Relaxed structures from a DFT study of interstitial H near the interface of SiO2 on 4H-SiC(11-20)

They can include metastable forms and reference structures, such as a clean host or a free molecule. Learned potentials proposed many of the starting structures, and made any amorphous part.

A periodic cell (C80H5O57Si106, charge -1), relaxed in r2SCAN:
248
Lattice="10.6618 0 0 0 10.0772 0 0.455 0.5969 26.1351" pbc="T T T"
C 8.1 2.111 0.52
Si 2.804 0.15 0.618
C 2.825 2.075 0.575
C 6.415 9.518 0.624
Si 8.115 0.209 0.719
Si 4.569 5.188 0.725
C 4.549 7.075 0.664
C 10.046 7.218 0.743
Si 6.34 7.622 0.668
Si 1.018 2.628 0.759
Si 6.326 2.722 0.769
C 0.929 4.526 0.77
C 6.333 4.594 0.813
Si 9.917 5.348 0.784
C 1.084 9.509 0.754
Si 1.171 7.665 0.892
Si 9.017 2.724 2.137
Si 5.444 0.145 2.168
Si 0.123 0.166 2.224
C 0.117 2.05 2.25
Si 3.693 2.663 2.184
C 3.68 4.547 2.237
C 7.266 7.103 2.222
Si 9.043 7.766 2.239
C 3.67 9.612 2.193
C 9.011 9.653 2.229
C 5.458 2.033 2.253
C 9.023 4.615 2.263
Si 1.907 5.156 2.286
Si 7.245 5.218 2.309
Si 3.715 7.708 2.257
C 1.978 7.027 2.372
C 2.789 2.052 3.732
C 8.128 2.081 3.713
C 6.352 9.609 3.725
Si 2.796 0.16 3.75
Si 8.123 0.188 3.762
Si 1.007 2.673 3.789
Si 6.346 2.675 3.783
C 1.012 4.554 3.809
C 6.344 4.565 3.809
Si 4.572 5.191 3.785
Si 9.906 5.205 3.806
C 4.606 7.092 3.778
C 9.91 7.107 3.784
Si 1.032 7.711 3.829
Si 6.374 7.725 3.772
C 1.023 9.601 3.76
Si 0.128 0.158 5.31
Si 5.459 0.158 5.29
C 0.122 2.049 5.312
C 5.457 2.051 5.309
Si 3.678 2.675 5.293
Si 9.011 2.684 5.292
C 3.682 4.565 5.312
C 9.012 4.571 5.323
Si 1.907 5.193 5.339
Si 7.236 5.198 5.339
C 1.916 7.089 5.35
C 7.247 7.095 5.312
Si 3.693 7.715 5.319
Si 9.019 7.724 5.324
C 3.683 9.604 5.29
C 9.008 9.615 5.298
Si 2.792 0.157 6.842
Si 8.121 0.162 6.844
C 2.788 2.051 6.826
C 8.117 2.055 6.828
C 4.577 7.09 6.85
C 1.015 9.603 6.845
C 6.345 9.605 6.83
Si 1.009 2.677 6.856
Si 6.341 2.677 6.856
C 1.016 4.565 6.858
C 6.346 4.566 6.861
Si 4.57 5.195 6.86
Si 9.904 5.196 6.862
C 9.906 7.094 6.855
Si 1.023 7.714 6.882
Si 6.351 7.716 6.854
C 5.449 2.051 8.385
C 10.779 2.052 8.384
Si 3.671 2.676 8.378
Si 9.006 2.678 8.382
C 3.681 4.564 8.383
C 9.012 4.565 8.383
Si 1.905 5.191 8.405
Si 7.237 5.195 8.403
C 1.91 7.088 8.41
C 7.238 7.092 8.387
Si 3.684 7.71 8.398
Si 9.016 7.716 8.398
C 3.678 9.599 8.377
C 9.007 9.605 8.378
Si 5.452 10.233 8.382
Si 10.785 10.238 8.392
C 2.778 2.044 9.897
C 8.105 2.049 9.912
Si 1.004 2.683 9.932
Si 6.332 2.677 9.937
C 1.027 4.569 9.925
C 6.344 4.563 9.927
Si 4.567 5.185 9.937
Si 9.914 5.193 9.92
C 4.572 7.082 9.926
C 9.909 7.09 9.926
Si 6.347 7.712 9.932
C 1.01 9.6 9.922
C 6.336 9.602 9.917
Si 2.784 10.23 9.925
Si 8.113 10.232 9.922
Si 1.022 7.715 9.957
C 10.748 2.03 11.446
Si 3.663 2.675 11.433
C 9.004 4.564 11.43
C 5.439 2.053 11.476
Si 8.996 2.678 11.45
C 3.684 4.549 11.458
Si 1.922 5.215 11.517
Si 7.229 5.19 11.47
C 1.902 7.107 11.509
C 7.254 7.087 11.459
Si 3.68 7.7 11.475
Si 9.034 7.712 11.472
C 3.674 9.588 11.46
C 8.997 9.598 11.452
Si 5.44 10.241 11.463
Si 10.768 10.239 11.454
C 2.729 2.014 12.903
C 0.973 4.469 12.92
Si 9.927 5.191 12.937
C 8.083 2.043 12.993
Si 0.981 2.659 12.994
Si 6.324 2.692 13.032
C 6.348 4.575 13.016
Si 4.505 5.177 13.05
C 4.599 7.058 12.978
C 9.945 7.089 13.012
Si 6.356 7.73 12.979
C 6.327 9.616 12.981
C 0.972 9.652 13.011
Si 2.763 10.228 12.99
Si 8.094 10.218 12.99
Si 1.05 7.776 13.074
Si 2.108 5.121 14.267
Si 3.582 2.518 14.444
Si 8.967 2.758 14.436
C 10.696 2.077 14.534
C 9.02 4.626 14.467
Si 7.263 5.295 14.496
C 7.245 7.156 14.527
Si 3.784 7.71 14.488
Si 9.014 7.69 14.531
C 9.001 9.546 14.484
C 3.758 9.58 14.497
Si 10.675 10.288 14.513
C 5.399 1.997 14.565
C 3.791 4.35 14.603
Si 5.495 10.212 14.564
C 1.952 7.611 14.735
H 1.567 6.826 15.37
H 8.491 9.919 15.38
H 2.882 2.038 15.642
O 1.042 5.15 15.579
Si 10.101 5.335 15.825
O 9.731 6.939 15.85
O 4.721 7.293 15.807
O 6.219 9.459 15.841
O 0.395 2.517 15.912
O 5.581 2.622 15.881
O 6.418 4.992 15.868
O 3.192 9.768 15.871
O 8.505 2.379 15.991
Si 5.011 4.184 15.983
Si 6.276 7.814 15.992
O 0.576 9.865 15.995
Si 1.83 8.86 16.075
Si 9.778 2.852 16.908
O 9.773 4.474 17.179
O 4.359 4.537 17.415
O 1.711 7.953 17.409
O 6.926 7.503 17.462
O 9.784 2.115 18.323
Si 7.178 8.156 18.929
Si 4.556 4.257 18.974
Si 1.767 7.906 19.006
O 8.64 8.882 18.982
O 5.885 9.119 19.182
O 4.137 2.747 19.301
O 3.361 8.005 19.322
O 6.105 4.421 19.386
O 0.678 9.014 19.491
O 3.647 10.405 19.691
O 1.387 6.531 19.795
Si 9.331 2.161 19.866
O 3.663 5.239 19.869
Si 4.444 9.044 19.908
O 7.775 2.52 20.044
Si 9.834 9.256 20.036
O 1.751 2.118 20.222
O 7.199 7.128 20.174
Si 3.323 1.768 20.259
O 9.645 0.713 20.47
Si 6.891 3.731 20.62
O 10.159 3.243 20.729
Si 2.433 5.744 20.768
Si 0.984 3.047 21.302
O 7.765 4.883 21.325
O 1.668 4.499 21.445
O 9.698 8.439 21.413
O 4.674 8.677 21.466
Si 7.181 6.358 21.593
O 5.861 3.229 21.739
O 3.721 1.826 21.822
O 3.031 6.655 21.975
O 5.657 6.335 22.162
Si 4.429 7.37 22.388
Si 5.022 2.232 22.668
O 1.016 2.325 22.764
O 8.105 6.997 22.757
Si 8.972 8.355 22.841
O 5.891 0.931 23.002
O 7.968 9.572 23.157
Si 7.181 0.667 23.938
O 8.078 2.023 23.931
O 4.413 7.86 23.923
O 4.565 2.943 24.032
O 10.041 3.771 24.049
O 10.126 8.273 23.978
Si 0.862 3.136 24.154
O 2.232 4.019 24.334
O 7.591 4.558 24.435
Si 8.645 3.301 24.75
Si 3.644 3.672 25.123
Si 3.962 8.337 25.387
Si 10.299 8.974 25.416
O 6.468 10.479 25.395
O 4.311 5.103 25.536
Si 7.764 5.791 25.506
O 7.444 7.416 25.468
O 0.967 9.947 25.526
O 3.869 9.977 25.477
O 9.147 10.111 25.531
O 0.766 2.443 25.62
H 6.014 2.885 25.738
O 9.374 5.651 25.678
O 2.47 7.734 25.706
H 1.909 5.523 26.036

A periodic cell (C80H5O57Si106, net moment 1 μB), relaxed in r2SCAN:
248
Lattice="10.6618 0 0 0 10.0772 0 0.455 0.5969 26.1351" pbc="T T T"
C 8.097 2.113 0.516
Si 2.799 0.15 0.609
C 2.821 2.075 0.572
C 6.409 9.52 0.617
Si 8.111 0.211 0.712
Si 4.565 5.188 0.719
C 4.545 7.076 0.663
C 10.042 7.219 0.743
Si 6.335 7.623 0.661
C 1.079 9.511 0.748
Si 1.014 2.63 0.755
Si 6.324 2.724 0.762
C 0.926 4.527 0.768
C 6.33 4.595 0.809
Si 9.913 5.35 0.778
Si 1.166 7.667 0.886
Si 9.014 2.728 2.129
Si 5.44 0.149 2.16
Si 0.119 0.17 2.217
C 0.114 2.054 2.25
Si 3.691 2.666 2.177
C 3.677 4.55 2.235
C 7.262 7.107 2.218
Si 3.711 7.712 2.249
Si 9.038 7.77 2.232
C 3.667 9.616 2.188
C 9.007 9.657 2.225
C 5.455 2.037 2.251
C 9.02 4.619 2.261
Si 1.904 5.16 2.28
Si 7.242 5.223 2.301
C 1.975 7.031 2.368
Si 2.793 0.166 3.742
C 2.787 2.058 3.732
C 8.127 2.087 3.713
C 6.349 9.615 3.721
Si 8.12 0.194 3.754
Si 1.005 2.679 3.784
Si 6.344 2.682 3.776
C 1.009 4.56 3.809
C 6.342 4.572 3.806
Si 4.57 5.198 3.777
Si 9.903 5.212 3.799
C 4.604 7.098 3.774
C 9.907 7.114 3.78
Si 1.028 7.718 3.819
Si 6.371 7.731 3.762
C 1.02 9.608 3.757
Si 0.126 0.167 5.302
Si 5.457 0.167 5.281
C 0.121 2.058 5.315
C 5.456 2.06 5.308
Si 3.677 2.683 5.285
Si 9.009 2.693 5.285
C 3.68 4.573 5.312
C 9.011 4.58 5.324
Si 1.906 5.202 5.331
Si 7.235 5.208 5.33
C 1.914 7.098 5.342
C 7.245 7.104 5.307
Si 3.692 7.723 5.307
Si 9.016 7.733 5.313
C 3.681 9.612 5.287
C 9.006 9.624 5.295
Si 2.792 0.167 6.833
Si 8.121 0.172 6.836
C 2.788 2.062 6.827
C 8.118 2.066 6.83
Si 6.341 2.687 6.848
C 4.577 7.101 6.843
C 9.906 7.106 6.85
Si 6.351 7.728 6.842
C 1.014 9.615 6.843
C 6.344 9.616 6.827
Si 1.01 2.686 6.853
C 1.015 4.574 6.862
C 6.346 4.576 6.861
Si 4.571 5.206 6.85
Si 9.902 5.209 6.855
Si 1.021 7.727 6.863
C 5.451 2.064 8.387
C 10.78 2.064 8.394
Si 3.674 2.687 8.37
Si 9.005 2.69 8.378
C 3.682 4.576 8.386
C 9.012 4.578 8.386
Si 1.907 5.207 8.395
Si 7.237 5.209 8.392
C 1.91 7.102 8.392
C 7.24 7.104 8.38
Si 3.686 7.725 8.379
Si 9.015 7.73 8.385
C 3.678 9.614 8.375
C 9.007 9.618 8.376
Si 5.454 10.246 8.373
Si 10.785 10.248 8.384
C 2.781 2.061 9.899
C 8.11 2.065 9.917
Si 1.004 2.688 9.938
Si 6.336 2.689 9.931
C 1.019 4.576 9.931
C 6.351 4.578 9.931
Si 4.575 5.208 9.925
Si 9.906 5.209 9.917
C 4.58 7.101 9.91
C 9.91 7.104 9.919
Si 1.023 7.729 9.923
Si 6.354 7.729 9.917
C 1.009 9.62 9.924
C 6.339 9.619 9.914
Si 2.787 10.244 9.917
Si 8.116 10.248 9.915
Si 3.662 2.687 11.431
C 9.022 4.579 11.45
C 1.916 7.106 11.447
C 7.26 7.106 11.45
Si 3.692 7.718 11.447
C 5.437 2.071 11.476
C 10.76 2.07 11.491
Si 8.993 2.691 11.455
C 3.69 4.573 11.462
Si 1.919 5.212 11.463
Si 7.246 5.211 11.463
Si 9.033 7.734 11.459
C 3.675 9.607 11.461
C 9.004 9.621 11.451
Si 5.443 10.255 11.454
Si 10.778 10.252 11.466
C 2.724 2.038 12.907
C 8.074 2.052 12.992
Si 1.002 2.721 13.028
Si 6.32 2.697 13.032
C 1.06 4.595 13.015
C 6.368 4.585 13.021
Si 4.588 5.185 13.012
Si 9.935 5.229 12.964
C 4.614 7.075 12.954
C 9.934 7.112 13
Si 1.054 7.736 12.996
Si 6.365 7.746 12.969
C 0.995 9.617 13.008
C 6.325 9.634 12.978
Si 2.756 10.24 12.991
Si 8.098 10.228 12.992
Si 3.562 2.603 14.425
Si 8.96 2.75 14.436
C 2.06 7.107 14.447
C 10.7 2.071 14.546
C 9.022 4.625 14.481
Si 1.989 5.259 14.542
Si 7.273 5.316 14.505
C 7.249 7.176 14.519
Si 3.788 7.712 14.481
Si 9.02 7.704 14.539
C 3.723 9.57 14.487
C 9.016 9.559 14.484
Si 10.709 10.259 14.494
C 5.345 2.04 14.558
C 3.728 4.488 14.575
Si 5.468 10.229 14.55
H 1.54 7.396 15.361
H 8.517 9.944 15.381
H 2.839 2.173 15.63
O 0.968 5.066 15.802
O 4.725 7.315 15.799
O 6.207 9.488 15.821
O 5.479 2.694 15.867
O 6.411 5.025 15.865
Si 10.021 5.319 15.911
O 9.705 6.929 15.863
O 0.631 9.735 15.91
O 3.26 9.852 15.865
O 8.454 2.343 15.962
O 0.341 2.461 15.954
Si 4.975 4.278 15.986
Si 6.28 7.844 15.991
Si 1.962 9.567 16.799
Si 9.696 2.806 16.93
O 9.617 4.425 17.218
O 4.337 4.588 17.426
O 1.82 8.023 17.398
O 6.932 7.525 17.45
O 9.717 2.044 18.323
Si 7.186 8.139 18.941
Si 4.572 4.216 18.973
Si 1.816 7.836 19.012
O 8.656 8.847 18.992
O 4.1 2.708 19.235
O 5.901 9.107 19.199
O 6.138 4.318 19.335
O 3.401 7.95 19.374
O 0.689 8.906 19.511
O 1.444 6.429 19.731
O 3.662 10.367 19.705
Si 9.332 2.1 19.892
O 3.739 5.186 19.929
Si 4.469 9.015 19.944
O 7.778 2.44 20.111
Si 9.852 9.194 20.055
Si 3.321 1.739 20.24
O 1.744 2.068 20.214
O 7.187 7.09 20.166
O 9.7 0.659 20.478
Si 6.899 3.686 20.62
O 10.169 3.205 20.712
Si 2.468 5.69 20.772
Si 0.991 3.005 21.299
O 7.765 4.856 21.304
O 1.688 4.452 21.437
O 9.688 8.384 21.428
O 4.702 8.655 21.498
Si 7.172 6.325 21.593
O 5.842 3.235 21.733
O 3.72 1.829 21.8
O 3.025 6.637 21.972
O 5.648 6.295 22.16
Si 4.429 7.337 22.399
Si 5.013 2.229 22.662
O 1.013 2.299 22.768
O 8.081 6.972 22.763
Si 8.953 8.327 22.854
O 5.888 0.929 22.99
O 7.959 9.556 23.154
Si 7.175 0.66 23.929
O 8.074 2.015 23.926
O 4.411 7.827 23.933
O 4.555 2.933 24.027
O 10.037 3.763 24.04
O 10.11 8.254 23.987
Si 0.857 3.125 24.15
O 2.224 4.013 24.331
O 7.587 4.553 24.431
Si 8.641 3.295 24.741
Si 3.638 3.67 25.116
Si 3.956 8.331 25.386
Si 10.293 8.972 25.414
O 6.461 10.478 25.389
O 4.306 5.1 25.533
Si 7.761 5.79 25.498
O 7.442 7.415 25.465
O 0.962 9.944 25.522
O 3.864 9.972 25.471
O 9.143 10.11 25.528
O 0.759 2.442 25.622
H 6.008 2.882 25.735
O 9.372 5.648 25.674
O 2.464 7.731 25.706
H 1.906 5.524 26.034

A periodic cell (C80H5O57Si106, net moment 1 μB), relaxed in r2SCAN:
248
Lattice="10.6618 0 0 0 10.0772 0 0.455 0.5969 26.1351" pbc="T T T"
C 8.098 2.113 0.511
Si 2.796 0.146 0.597
C 2.82 2.075 0.562
Si 6.327 7.622 0.65
C 6.405 9.517 0.588
Si 8.105 0.209 0.696
Si 1.01 2.625 0.733
Si 4.561 5.193 0.729
C 4.537 7.076 0.661
C 10.033 7.219 0.73
C 1.075 9.511 0.741
Si 6.322 2.719 0.762
C 0.917 4.524 0.761
C 6.323 4.591 0.808
Si 9.905 5.349 0.775
Si 1.159 7.665 0.878
Si 5.431 0.146 2.145
Si 9.007 2.724 2.123
Si 0.109 0.166 2.208
C 0.106 2.049 2.232
C 5.447 2.033 2.249
Si 3.683 2.662 2.172
C 3.667 4.546 2.238
C 7.25 7.104 2.213
Si 3.7 7.709 2.245
Si 9.027 7.767 2.223
C 3.657 9.612 2.183
C 8.995 9.654 2.216
C 9.01 4.615 2.259
Si 1.893 5.155 2.276
Si 7.232 5.219 2.3
C 1.963 7.027 2.363
Si 2.78 0.16 3.737
Si 8.107 0.188 3.748
C 2.774 2.052 3.727
C 8.115 2.081 3.708
C 6.335 9.609 3.714
Si 0.992 2.672 3.774
Si 6.331 2.675 3.775
C 0.995 4.553 3.805
C 6.328 4.566 3.806
Si 4.555 5.192 3.78
Si 9.888 5.206 3.798
C 4.588 7.092 3.774
C 9.891 7.108 3.777
Si 1.013 7.711 3.814
Si 6.357 7.725 3.758
C 1.005 9.602 3.752
Si 0.108 0.158 5.297
Si 5.439 0.157 5.279
C 0.104 2.049 5.307
C 5.44 2.051 5.308
Si 3.66 2.673 5.283
Si 8.992 2.684 5.282
C 3.662 4.564 5.314
C 8.993 4.571 5.324
Si 1.887 5.193 5.329
Si 7.216 5.199 5.331
C 1.895 7.089 5.341
C 7.225 7.096 5.309
Si 3.673 7.714 5.307
Si 8.997 7.725 5.312
C 3.663 9.604 5.287
C 8.987 9.616 5.295
Si 2.77 0.155 6.834
Si 8.098 0.161 6.838
C 2.767 2.05 6.825
C 8.097 2.055 6.828
Si 0.989 2.674 6.847
C 4.553 7.09 6.847
Si 6.328 7.717 6.845
C 0.991 9.604 6.841
C 6.321 9.605 6.832
Si 6.32 2.675 6.85
C 0.993 4.562 6.861
C 6.324 4.565 6.863
Si 4.549 5.195 6.854
Si 9.88 5.198 6.857
C 9.882 7.095 6.853
Si 0.998 7.715 6.861
C 5.427 2.05 8.391
C 10.755 2.05 8.387
Si 3.649 2.672 8.37
Si 8.979 2.675 8.378
C 3.657 4.561 8.39
C 8.986 4.564 8.388
Si 1.88 5.193 8.395
Si 7.211 5.195 8.397
C 1.883 7.088 8.393
C 7.212 7.092 8.389
Si 3.66 7.711 8.385
Si 8.988 7.716 8.39
C 3.651 9.6 8.384
C 8.979 9.605 8.386
Si 5.428 10.232 8.382
Si 10.758 10.234 8.382
C 2.753 2.045 9.899
C 8.08 2.049 9.918
Si 0.975 2.671 9.932
Si 6.307 2.672 9.939
C 0.99 4.559 9.931
C 6.321 4.561 9.936
Si 4.547 5.191 9.931
Si 9.876 5.193 9.921
C 4.55 7.084 9.921
C 9.877 7.09 9.928
Si 0.992 7.712 9.923
Si 6.323 7.713 9.928
C 0.977 9.602 9.922
C 6.307 9.603 9.931
Si 2.757 10.227 9.93
Si 8.083 10.231 9.93
Si 3.634 2.664 11.432
C 1.885 7.085 11.445
C 10.725 2.049 11.479
C 5.407 2.052 11.49
Si 8.958 2.669 11.456
C 3.659 4.553 11.472
C 8.988 4.56 11.454
Si 1.888 5.193 11.462
Si 7.211 5.193 11.47
C 7.22 7.091 11.468
Si 3.66 7.7 11.457
Si 8.996 7.717 11.472
C 3.643 9.587 11.483
C 8.958 9.604 11.479
Si 5.412 10.233 11.48
Si 10.74 10.23 11.461
C 2.682 1.995 12.898
C 8.037 2.032 12.998
Si 0.963 2.698 13.01
C 1.027 4.57 13.01
C 6.331 4.567 13.028
Si 4.551 5.171 13.021
Si 9.903 5.21 12.966
C 4.57 7.066 12.98
C 9.899 7.092 13.009
Si 1.016 7.711 12.988
Si 6.326 7.729 12.995
C 0.958 9.59 12.984
C 6.264 9.617 13.038
Si 2.72 10.189 13.029
Si 8.065 10.208 13.046
Si 6.284 2.675 13.053
Si 3.521 2.584 14.395
Si 8.926 2.739 14.427
C 2.012 7.068 14.439
C 10.659 2.069 14.513
C 8.992 4.612 14.483
Si 1.943 5.229 14.541
Si 7.244 5.296 14.507
C 7.224 7.159 14.544
Si 3.732 7.698 14.514
C 9.038 9.54 14.55
Si 10.737 10.261 14.49
C 5.295 2.004 14.571
C 3.683 4.461 14.59
Si 9.002 7.683 14.562
C 3.558 9.549 14.64
Si 5.337 10.19 14.614
H 1.484 7.37 15.346
H 8.533 9.923 15.445
O 0.938 5.052 15.813
O 4.709 7.274 15.803
O 0.95 9.901 15.802
O 0.316 2.475 15.911
O 5.363 2.626 15.921
O 6.385 4.944 15.851
Si 9.991 5.297 15.92
O 9.687 6.91 15.883
O 6.139 9.471 15.859
O 8.425 2.324 15.951
Si 4.932 4.243 15.995
Si 6.253 7.827 16.015
Si 2.483 9.652 16.26
Si 9.678 2.785 16.906
H 3.633 1.4 16.988
O 9.584 4.398 17.22
O 2.249 8.301 17.201
O 3.081 0.669 17.285
O 4.343 4.58 17.445
O 6.916 7.543 17.474
O 9.71 1.995 18.277
Si 2.053 7.993 18.792
Si 7.25 8.19 18.941
O 8.758 8.812 18.948
Si 4.659 4.193 18.976
O 4.237 2.661 19.213
O 6.046 9.257 19.227
O 6.228 4.307 19.313
O 3.604 8.054 19.302
O 0.806 8.933 19.308
O 1.67 6.535 19.446
Si 9.382 2.075 19.856
O 3.829 5.133 19.958
Si 4.624 9.09 19.993
Si 9.997 9.184 19.962
O 3.728 10.395 19.991
O 7.832 2.409 20.128
O 1.83 2.212 20.163
O 7.186 7.128 20.152
Si 3.386 1.824 20.287
O 9.822 0.644 20.417
O 10.196 3.233 20.615
Si 6.992 3.695 20.612
Si 2.525 5.789 20.629
Si 1.02 3.14 21.215
O 1.609 4.64 21.298
O 7.853 4.894 21.254
O 9.835 8.402 21.366
O 4.902 8.62 21.508
Si 7.217 6.343 21.569
O 3.731 2.077 21.842
O 5.96 3.281 21.761
O 3.079 6.721 21.848
O 5.709 6.256 22.186
Si 4.497 7.323 22.377
Si 5.076 2.316 22.68
O 1.034 2.435 22.685
O 8.147 7.027 22.697
Si 9.032 8.375 22.769
O 5.897 0.964 22.965
O 8.023 9.604 23.069
Si 7.199 0.663 23.885
O 8.088 2.026 23.919
O 4.398 7.801 23.918
O 10.143 8.287 23.95
O 10.04 3.79 24.036
O 4.637 2.989 24.067
Si 0.872 3.174 24.112
O 2.254 4.038 24.309
O 7.584 4.558 24.423
Si 8.647 3.307 24.736
Si 3.652 3.688 25.118
O 6.476 10.449 25.343
Si 3.951 8.319 25.37
Si 10.295 8.974 25.394
O 4.294 5.124 25.547
Si 7.75 5.79 25.496
O 7.428 7.412 25.453
O 0.961 9.948 25.516
O 3.864 9.962 25.463
O 9.142 10.108 25.513
O 0.78 2.456 25.573
H 6.015 2.861 25.74
O 9.36 5.649 25.675
O 2.457 7.728 25.699
H 1.898 5.527 26.03

A periodic cell (C80H5O57Si106, charge -1), relaxed in r2SCAN:
248
Lattice="10.6618 0 0 0 10.0772 0 0.455 0.5969 26.1351" pbc="T T T"
C 8.089 2.113 0.518
Si 2.795 0.147 0.603
C 2.816 2.075 0.571
C 6.4 9.521 0.619
Si 8.102 0.213 0.713
Si 4.56 5.191 0.724
C 4.539 7.077 0.666
C 10.035 7.22 0.743
Si 6.328 7.625 0.662
C 1.072 9.511 0.744
Si 1.009 2.629 0.75
Si 6.318 2.725 0.765
C 0.919 4.528 0.768
C 6.325 4.597 0.81
Si 9.906 5.351 0.777
Si 1.159 7.667 0.884
Si 9.008 2.729 2.129
Si 5.434 0.15 2.162
Si 0.113 0.171 2.214
C 0.108 2.055 2.247
Si 3.684 2.667 2.177
C 3.672 4.551 2.238
C 7.257 7.109 2.219
Si 3.706 7.713 2.249
Si 9.033 7.771 2.233
C 3.66 9.617 2.186
C 9.001 9.659 2.226
C 5.449 2.038 2.253
C 9.014 4.62 2.261
Si 1.898 5.161 2.28
Si 7.236 5.224 2.302
C 1.969 7.032 2.367
Si 2.788 0.168 3.74
C 2.781 2.06 3.731
C 8.121 2.089 3.712
C 6.344 9.617 3.721
Si 8.116 0.196 3.756
Si 0.999 2.68 3.783
Si 6.338 2.683 3.778
C 1.004 4.562 3.808
C 6.337 4.573 3.807
Si 4.565 5.199 3.78
Si 9.898 5.213 3.8
C 4.599 7.1 3.773
C 9.902 7.115 3.78
Si 1.024 7.719 3.819
Si 6.367 7.733 3.764
C 1.015 9.609 3.753
Si 0.122 0.169 5.301
Si 5.453 0.168 5.283
C 0.116 2.06 5.313
C 5.451 2.062 5.308
Si 3.672 2.684 5.287
Si 9.005 2.694 5.286
C 3.675 4.575 5.312
C 9.007 4.582 5.323
Si 1.901 5.204 5.332
Si 7.23 5.209 5.332
C 1.91 7.1 5.34
C 7.241 7.106 5.306
Si 3.688 7.725 5.309
Si 9.012 7.735 5.315
C 3.677 9.614 5.284
C 9.002 9.626 5.294
Si 2.788 0.169 6.833
Si 8.117 0.174 6.838
C 2.784 2.064 6.825
C 8.114 2.069 6.828
C 4.573 7.103 6.841
C 9.902 7.108 6.848
Si 6.348 7.73 6.844
C 1.01 9.617 6.837
C 6.341 9.618 6.825
Si 1.006 2.688 6.854
Si 6.337 2.689 6.852
C 1.011 4.576 6.86
C 6.342 4.578 6.86
Si 4.567 5.208 6.854
Si 9.898 5.211 6.858
Si 1.018 7.729 6.864
C 5.448 2.066 8.386
C 10.777 2.067 8.39
Si 3.67 2.689 8.374
Si 9.001 2.692 8.381
C 3.679 4.578 8.386
C 9.009 4.58 8.384
Si 1.904 5.21 8.398
Si 7.234 5.212 8.396
C 1.908 7.105 8.389
C 7.238 7.107 8.378
Si 3.684 7.728 8.383
Si 9.013 7.732 8.388
C 3.676 9.617 8.369
C 9.005 9.621 8.374
Si 5.451 10.248 8.376
Si 10.783 10.251 8.384
C 2.778 2.065 9.898
C 8.107 2.068 9.914
Si 1.001 2.691 9.94
Si 6.332 2.692 9.936
C 1.017 4.579 9.929
C 6.348 4.58 9.93
Si 4.573 5.211 9.93
Si 9.904 5.212 9.921
C 4.578 7.104 9.908
C 9.908 7.108 9.917
Si 1.022 7.733 9.927
Si 6.352 7.732 9.921
C 1.008 9.623 9.913
C 6.338 9.622 9.91
Si 2.786 10.246 9.919
Si 8.115 10.249 9.92
Si 3.659 2.69 11.439
C 9.02 4.582 11.448
C 1.915 7.109 11.444
C 7.257 7.109 11.448
C 9.004 9.624 11.447
C 5.434 2.074 11.473
C 10.757 2.074 11.484
Si 8.99 2.693 11.458
C 3.689 4.577 11.462
Si 1.918 5.217 11.468
Si 7.243 5.214 11.468
Si 3.691 7.724 11.453
Si 9.032 7.738 11.465
C 3.675 9.611 11.451
Si 5.443 10.256 11.46
Si 10.779 10.253 11.464
C 2.723 2.042 12.907
C 8.07 2.055 12.988
Si 1.001 2.721 13.029
Si 6.313 2.697 13.037
C 1.06 4.598 13.013
C 6.366 4.587 13.02
Si 4.586 5.197 13.018
Si 9.937 5.234 12.968
C 4.61 7.084 12.957
C 9.934 7.115 12.998
Si 1.055 7.746 13.004
Si 6.361 7.754 12.973
C 0.996 9.622 12.982
C 6.333 9.639 12.976
Si 2.758 10.237 12.995
Si 8.106 10.229 13.001
Si 3.549 2.609 14.436
Si 8.964 2.747 14.43
C 2.053 7.111 14.448
C 10.699 2.068 14.533
C 9.023 4.624 14.477
Si 1.989 5.272 14.548
Si 7.277 5.321 14.504
C 7.252 7.178 14.515
Si 3.771 7.736 14.495
Si 9.024 7.711 14.545
C 3.712 9.581 14.483
C 9.033 9.563 14.487
Si 10.747 10.245 14.514
C 5.333 2.039 14.559
C 3.729 4.498 14.573
Si 5.449 10.225 14.552
H 1.569 7.442 15.374
H 8.537 9.949 15.385
H 2.809 2.219 15.64
O 0.966 5.063 15.801
O 4.728 7.311 15.791
O 6.215 9.485 15.81
O 0.334 2.476 15.936
O 5.481 2.701 15.862
O 6.415 5.026 15.861
Si 10.023 5.319 15.914
O 9.693 6.923 15.864
O 0.737 9.712 15.858
O 3.316 9.941 15.856
O 8.45 2.343 15.953
Si 4.976 4.284 15.982
Si 6.275 7.845 15.988
Si 9.697 2.801 16.92
Si 2.017 9.801 16.959
O 9.613 4.419 17.215
O 1.854 8.049 17.349
O 4.357 4.596 17.431
O 6.929 7.514 17.447
O 9.697 2.037 18.31
Si 1.857 7.839 18.93
Si 7.197 8.119 18.939
Si 4.594 4.193 18.968
O 8.675 8.802 18.989
O 4.104 2.689 19.21
O 5.934 9.107 19.206
O 6.165 4.274 19.328
O 3.432 7.954 19.389
O 0.706 8.824 19.563
O 1.51 6.402 19.654
Si 9.347 2.068 19.881
O 3.753 10.368 19.881
O 3.794 5.154 19.962
Si 4.511 8.988 19.969
Si 9.878 9.156 20.045
O 7.793 2.4 20.131
Si 3.323 1.752 20.244
O 1.744 2.062 20.21
O 7.169 7.066 20.169
O 9.725 0.628 20.456
Si 6.931 3.663 20.617
O 10.168 3.186 20.704
Si 2.487 5.688 20.734
Si 0.996 3.01 21.28
O 7.797 4.843 21.29
O 1.679 4.463 21.412
O 9.65 8.382 21.437
O 4.793 8.578 21.509
Si 7.171 6.297 21.593
O 3.685 1.968 21.813
O 5.894 3.232 21.756
O 3.033 6.615 21.965
O 5.659 6.22 22.193
Si 4.448 7.282 22.4
Si 5.006 2.265 22.662
O 1.004 2.312 22.76
O 8.061 6.959 22.776
Si 8.922 8.324 22.854
O 5.839 0.934 23.001
O 7.921 9.547 23.172
Si 7.135 0.66 23.924
O 8.046 2.009 23.93
O 4.408 7.791 23.938
O 4.578 2.965 24.046
O 10.024 3.757 24.046
O 10.082 8.254 23.991
Si 0.85 3.127 24.141
O 2.217 4.016 24.332
O 7.578 4.549 24.435
Si 8.626 3.287 24.738
Si 3.632 3.679 25.117
Si 3.95 8.318 25.378
Si 10.282 8.972 25.412
O 6.442 10.481 25.396
O 4.29 5.111 25.545
Si 7.754 5.79 25.495
O 7.434 7.416 25.469
O 0.957 9.939 25.517
O 3.854 9.961 25.466
O 9.139 10.115 25.533
O 0.756 2.443 25.616
H 6.002 2.883 25.74
O 9.364 5.652 25.674
O 2.457 7.725 25.707
H 1.898 5.526 26.034
